Calculations on the (010) surface of Mg₂CdZnO₄ (Cm, no. 8) (6.7 Å thick film) with LDA yield an ionization potential (IP) of 5.90 eV.